## dissociation of adsorbed CH₂C(CH₂)N into adsorbed CH₂CN and CH₂ on mixed Ni/Si-terminated NiSi(111) precovered with 2.6 nickel atoms per nm², 1.16 nm² of surface per periodic cell
r2SCAN+rVV10//rev-vdW-DF2 results
remark: the same calculation in rev-vdW-DF2 missed its lab check on clean surfaces' barriers; the barrier may be too low, as DFT didn't follow the whole path
Ea from the adsorbed reactant: 1.66 eV
reverse activation energy relative to the separately adsorbed products: 1.50 eV
ΔETS relative to the clean surface (gas-phase reference for both): 0.51 eV

## amorphous SiO2 with 4.1 OH per nm², reaction O-H* + O-GeMe3* → (O)2GeMe2* + CH4 (later ligand exchange; following O-H* + GeMe4 → O-GeMe3* + CH4; the grafted Ge is bonded to one O of the surface), 1.45 nm² cell
transition-state theory on HSE06-D3(BJ)//r2SCAN+rVV10 with a CCSD(T) cluster correction results
remark: r2SCAN+rVV10 missed its lab check on barriers; one patch of a glass that a learned potential made
log_10 of the elementary rate constant k in s⁻¹ for passage over the barrier at T = 100 °C: -19.8
log_10 of the elementary rate constant k in s⁻¹ for passage over the barrier at T = 200 °C: -13.1
log_10 of the elementary rate constant k in s⁻¹ for passage over the barrier at T = 300 °C: -8.7
log_10 of the elementary rate constant k in s⁻¹ for passage over the barrier at T = 400 °C: -5.7